Compound  Theory  Formation energy referenced to the atom in crystalline Si [eV]  hop reaction energy (E_FS − E_IS) [eV]
phosphorus diffusing across site 5 along the 132° Si³⁺-O-Si⁴⁺ bridge at the SiO2/Si(110) interface (model C)  PET-MAD (a learned potential)  3.23  0.355